* SrCaMg₄Ag₂ (Pmm2, No. 25): HSE06 density of states N(E) averaged over approximately EF ± 0.4 eV 0.518 states/eV per atom